DFT results

AM05 run on orthorhombic ordered Cs0.5Rb0.5AuO2 [Amm2, #38], at 3 GPa (remark: without LO-TO splitting) finished: top optical phonon = 603 cm-1
MGGAC run on GeS2O8 [C2/m] (remark: doubtful) finished: hole mass (harmonic mean over directions) = 5.231 m_e
r²SCAN run on trigonal HfSSe [P-3m1, #164] finished: calculated band gap = 1.04 eV
r²SCAN run on monoclinic sodium metastannate [C2/c, #15] finished: static permittivity = 6.1
HSE06+D3(BJ) run on orthorhombic H2Cl3 [Fdd2, #43] (remark: doubtful: it relaxed to a cell whose proportions differ from the given one's by over 8%) finished: energy of formation = 0.12 eV/atom
r²SCAN+rVV10 run on orthorhombic niobium cobalt boride (NbCo2B2) [Fmmm, #69] finished: density of states within about 0.4 eV of the Fermi level = 0.550 states/eV per atom
HSE06 run on tetragonal rubidium cesium niobium oxide (RbCs2NbO4) [I-42m, #121] finished: calculated smallest direct gap = 4.769 eV
r²SCAN run on orthorhombic intermetallic Cd3Pd3Zn2 [Immm, #71] finished: calculated band gap = 0.00 eV